First-principles data

## RbPdF6, (11-20) film, about 8 Å thick (on the ordered crystal's own axes), with Br for the outermost F
DFT (r2SCAN) results
remark: doubtful: the average over energy may be far from the value at the Fermi level itself, and can even change the other way
density of states within about 0.2 eV of the Fermi level: 0.683 states/eV per atom

## Fe4Ni5, thin (100)-oriented layer, parent-cubic {110} orientation, with a thickness of about 11 Å
HISS results
remark: doubtful: the run may have ended in a false, metastable or unconverged electronic or spin state
density of states within about 0.2 eV of the Fermi level: 0.156 states/eV per atom
spin polarisation near the Fermi level: 13.27 %

## MgRhPdZn (F-43m), (110) surface, 4.3 Å film
vdW-DF-C09 results
density of states within about 0.2 eV of the Fermi level: 0.512 states/eV per atom

## CaCu4Zn4, thin (101)-oriented layer, ~11 Å thick, indexed on the ordered crystal's axes, outermost Cu replaced by Li
DFT-PBEsol results
density of states within about 0.2 eV of the Fermi level: 0.459 states/eV per atom

## InTa4 (100) surface (C2/m), 20.3 Å thick layer
r2SCAN+SOC results
density of states within about 0.2 eV of the Fermi level: 0.992 states/eV per atom

## MgZnBi (C2/m), sheet, 1 layer
HSE06+D3(BJ) results
density of states within about 0.2 eV of the Fermi level: 0.150 states/eV per atom

## VMo (Pm-3m), (110) surface, 12.9 Å film
DFT (r2SCAN) results
density of states within about 0.2 eV of the Fermi level: 0.850 states/eV per atom

## Cu5Pd6Ta, thin (010)-oriented layer, approximately 12 Å in thickness, {110}-oriented in the parent tetragonal frame, silver in place of the outermost copper
HISS results
density of states within about 0.2 eV of the Fermi level: 0.231 states/eV per atom

## Mo4NbW2 (100) surface (Fmmm), 4.7 Å thick layer
DFT (r2SCAN) results
density of states within about 0.2 eV of the Fermi level: 0.895 states/eV per atom

## Cu2Pd2Sn (110) surface (C2/m), 10.1 Å thick layer
DFT (r2SCAN) results
remark: doubtful
density of states within about 0.2 eV of the Fermi level: 0.403 states/eV per atom

## FeCoPdNi (P4mm)
DFT-PBEsol results
density of states within about 0.2 eV of the Fermi level: 1.025 states/eV per atom
mean Fermi velocity: 2.898 10⁵ m/s
spin polarisation near the Fermi level: -68.66 %
shear modulus (Hill average): 99.44 GPa
Young's modulus (Hill average): 258.5 GPa
elastic constant C11: 407.7 GPa

## In3PtSn2Y3, thin (10-10)-oriented layer, ~13 Å thick, indexed on the ordered crystal's axes, outermost Sn replaced by Pb
HSE12s+SOC results
density of states within about 0.2 eV of the Fermi level: 0.271 states/eV per atom

## Cd4FeOSe4 (I-4)
r2SCAN+rVV10 results
density of states within about 0.2 eV of the Fermi level: 0.151 states/eV per atom
spin polarisation near the Fermi level: -96.60 %
largest spin moment on one atom: 3.439 μB

## SrLaAgIn (F-43m), (110) surface, 11.0 Å film
HSEsol+SOC results
density of states within about 0.2 eV of the Fermi level: 0.497 states/eV per atom

## B2NiRh3 (100) surface (C2/m), 10.9 Å thick layer
r2SCAN+rVV10 results
density of states within about 0.2 eV of the Fermi level: 0.835 states/eV per atom

## AsMnRh (11-20) surface (P63mc), 8.1 Å thick layer
DFT-PBEsol results
density of states within about 0.2 eV of the Fermi level: 0.585 states/eV per atom
spin polarisation near the Fermi level: 1.76 %
largest spin moment on one atom: 3.642 μB

## Cu2MgY (Fm-3m)
DFT (r2SCAN) results
density of states within about 0.2 eV of the Fermi level: 0.736 states/eV per atom
mean Fermi velocity: 4.854 10⁵ m/s

## ReSe4Zr (C2/m), ultrathin sheet, 2 monolayers
rVV10 results
remark: doubtful: the cells may differ in a second way, such as a distortion that only some of them made, so their differences needn't come from the stated change
density of states within about 0.2 eV of the Fermi level: 0.443 states/eV per atom

## BaGa2Pt2, thin (100)-oriented layer, about 9 Å thick, with tin in place of the outermost gallium
MS-B86bl results
density of states within about 0.2 eV of the Fermi level: 0.569 states/eV per atom

## AgAuTe (001) surface (C2/m), 22.2 Å thick layer
hybrid DFT (HSE06) results
density of states within about 0.2 eV of the Fermi level: 0.099 states/eV per atom

## Cu2MnRh5 (I4/mmm)
hybrid DFT (HSE06) results
density of states within about 0.2 eV of the Fermi level: 0.684 states/eV per atom
spin polarisation near the Fermi level: 30.49 %
largest spin moment on one atom: 4.085 μB

## Co6Fe5Si (001) surface (Immm), 5.9 Å thick layer
DFT-PBEsol results
density of states within about 0.2 eV of the Fermi level: 0.835 states/eV per atom
spin polarisation near the Fermi level: -37.69 %
largest spin moment on one atom: 2.913 μB

## NbTa3V (010) surface (C2/m), 9.1 Å thick layer
hybrid DFT (HSE06) results
density of states within about 0.2 eV of the Fermi level: 1.016 states/eV per atom

## CaGa2Pt (010) surface (Cmcm), 15.1 Å thick layer
DFT-PBEsol results
density of states within about 0.2 eV of the Fermi level: 0.527 states/eV per atom

## AlMg2Pd5 (100) surface (Pbam), 13.5 Å thick layer
HISS results
density of states within about 0.2 eV of the Fermi level: 0.240 states/eV per atom

## La2InGa (Fm-3m), (110) surface, 16.2 Å film
DFT (r2SCAN) results
density of states within about 0.2 eV of the Fermi level: 0.651 states/eV per atom

## TiGe (Cmcm), (001) surface, 5.5 Å film
DFT-PBEsol results
density of states within about 0.2 eV of the Fermi level: 0.683 states/eV per atom

## Ta5Pt (C2/m)
DFT (r2SCAN) results
density of states within about 0.2 eV of the Fermi level: 0.608 states/eV per atom

## Ag2AlSe4Sr (001) surface (I222), 7.8 Å thick layer
SG4 results
density of states within about 0.2 eV of the Fermi level: 0.517 states/eV per atom

## RuIrNi2Al4 (R-3m), (11-20) surface, 10.4 Å film
r2SCAN+rVV10 results
remark: doubtful
density of states within about 0.2 eV of the Fermi level: 0.435 states/eV per atom

## ErMn2Si2 (100) surface (I4/mmm), 3.8 Å thick layer
DFT (r2SCAN) results
remark: doubtful
density of states within about 0.2 eV of the Fermi level: 0.760 states/eV per atom

## BNb4Si (101) surface (P4/mcc), 7.6 Å thick layer
DFT-PBEsol results
density of states within about 0.2 eV of the Fermi level: 0.794 states/eV per atom